- orthorhombic Sr₃CaCu₄O₈ (space group #47): r2SCAN magnetic moment 0.00 μ_B/atom
- rhombohedral Sr₂Cu₆Zn₃ (space group #167): r2SCAN NN Cu–Zn separation 2.46 Å, NN Sr–Cu separation 3.06 Å